{"formula": "Na3As", "sg": "Fm-3m", "case": "-0.5% uniaxial strain along [110]", "xc": "PBEsol", "energy relative to the unstrained cell [meV/atom]": 0.116, "uniaxial stress, positive in tension [GPa]": -0.147}
{"formula": "antiperovskite Ca₃PbO", "case": "ε_[110] = -1%, uniaxial", "xc": "PBEsol", "theoretical band gap [eV]": 0.00}
{"formula": "yttrium scandium aluminum nitride (YSc₂Al₂N₅)", "sg": "No. 160", "case": "at a pressure of 1.5 GPa", "xc": "PBE", "lattice constant a [Å]": 3.141, "lattice constant c [Å]": 38.09, "density [g/cm³]": 4.636, "mean distance to the nearest neighbour [Å]": 2.184, "shortest distance from Al to its first shell of neighbours [Å]": 2.127, "longest distance from Al to its first shell of neighbours [Å]": 2.139}
{"formula": "InSe", "case": "sheet", "xc": "PBE+D4", "mean in-plane Young's modulus of the sheet [N/m]": 50.04}
{"formula": "TiSnTaSe6", "case": "sheet, on the lattice of TiSnTaS6", "xc": "PBEsol", "density of states within about 0.2 eV of the Fermi level [states/eV per atom]": 0.273}
{"formula": "stannite Cu₂ZnGeTe₄", "case": "(001) in-plane biaxial strain of +1.6%", "xc": "optB88-vdW", "remark": "doubtful", "density of states within about 0.2 eV of the Fermi level [states/eV per atom]": 0.082}
{"formula": "In₄AlAsSb₄", "sg": "No. 166", "xc": "r2SCAN", "formation energy [eV per atom]": -0.05}
{"formula": "indium manganese fluoride (InMnF₄)", "sg": "No. 215", "xc": "MACE-MPA-0 (machine-learned potential)", "remark": "not the ground state", "volume [Å³ per atom]": 19.0}
{"formula": "ordered Sn₀.₂₅Si₀.₇₅", "sg": "No. 42", "case": "ε_[001] = +2%, uniaxial", "xc": "PBEsol", "remark": "without LO-TO splitting", "highest zone-center phonon frequency [cm⁻¹]": 472}
{"formula": "anatase HfO2", "sg": "I41/amd", "case": "+3.6% shear strain between [110] and [001]", "xc": "PET-OMat-S+D3(BJ) (machine-learned potential)", "energy relative to the unstrained cell [meV/atom]": 1.417, "shear stress [GPa]": 0.892}
{"formula": "TaWCo₆ intermetallic", "sg": "No. 123", "case": "ε_[110] = -3.6%, uniaxial", "xc": "PBE", "remark": "doubtful", "energy relative to the unstrained cell [meV/atom]": 21.00}
{"formula": "MnRuCo₂Sn₂ intermetallic", "sg": "No. 164", "case": "lattice parameters set to MnRuCo₂Ge₂ values", "xc": "LDA", "density of states within about 0.2 eV of the Fermi level [states/eV per atom]": 0.440, "spin polarisation near the Fermi level [%]": 53.38, "largest spin moment on one atom [μB]": 2.949}
{"formula": "ordered GaAs₀.₂₅Sb₀.₇₅", "sg": "No. 42", "case": "Amm2 ordering, 50% unlike pairs", "xc": "r2SCAN", "volume [Å³ per atom]": 27.2}
{"formula": "Janus SnSSe", "sg": "P3m1", "case": "+2.4% uniaxial strain along [11-20]", "xc": "PBE+D3", "volume [Å³ per atom]": 25.2}
{"formula": "SnSi₄C", "sg": "No. 8", "case": "(010) in-plane biaxial strain of -1.5%", "xc": "MACE-MPA-0 (machine-learned potential)", "volume [Å³ per atom]": 19.5}
{"formula": "ordered CdSe₀.₅Te₀.₅", "sg": "No. 156", "case": "(0001) in-plane biaxial strain of -1.5%", "xc": "PET-OMat-S (machine-learned potential)", "remark": "without LO-TO splitting", "highest zone-center phonon frequency [cm⁻¹]": 165}
{"formula": "Cs₂S₃ (dicesium trisulfide)", "sg": "No. 36", "xc": "r2SCAN", "mean electron effective mass [electron masses]": 0.68}
{"formula": "indium aluminum sulfide (InAlS₃)", "sg": "No. 194", "case": "ε_[112̄0] = -1%, uniaxial", "xc": "PBEsol", "lattice constant c [Å]": 15.22, "density [g/cm³]": 3.882, "mean distance to the nearest neighbour [Å]": 2.412, "shortest distance from S to its first shell of neighbours [Å]": 2.267, "longest distance from S to its first shell of neighbours [Å]": 2.658, "mean transverse strain [%]": 0.372}
{"formula": "Al₂BN₃", "sg": "No. 156", "case": "at a pressure of 8 GPa", "xc": "r2SCAN", "lattice constant a [Å]": 2.917, "lattice constant c [Å]": 14.16, "density [g/cm³]": 3.399, "mean distance to the nearest neighbour [Å]": 1.703, "shortest distance from N to its first shell of neighbours [Å]": 1.507, "longest distance from N to its first shell of neighbours [Å]": 1.872}
{"formula": "chromium molybdenum carbide (CrMoC₂)", "sg": "No. 166", "xc": "PBE", "density of states within about 0.2 eV of the Fermi level [states/eV per atom]": 0.511, "mean Fermi velocity [10⁵ m/s]": 3.668, "spin polarisation near the Fermi level [%]": 30.25, "largest spin moment on one atom [μB]": 1.767}
{"formula": "silver aluminum gallium selenide (Ag₂AlGaSe₄)", "sg": "No. 82", "xc": "PBEsol+D3(BJ)", "mean electron effective mass [electron masses]": 0.09}
{"formula": "ordered Sn₀.₅Si₂.₅C", "sg": "No. 8", "case": "(001) in-plane biaxial strain of -3%", "xc": "GFN1-xTB (tight binding)", "density of states within about 0.2 eV of the Fermi level [states/eV per atom]": 0.368, "mean in-plane stress, positive in tension [GPa]": -1.828}
{"formula": "LiFeAs (lithium iron arsenide)", "sg": "No. 129", "case": "spin-paired calculation", "experiment": "LiFeAs (tetragonal, P4/nmm): a = 3.772, c = 6.357 Å", "xc": "PBE", "lattice constant a [Å]": 3.786, "lattice constant c [Å]": 6.108, "density [g/cm³]": 5.224, "mean distance to the nearest neighbour [Å]": 2.459}
{"formula": "hafnium titanium niobium nitride (Hf₂TiNbN₄)", "sg": "No. 31", "xc": "optB88-vdW", "theoretical band gap [eV]": 0.00}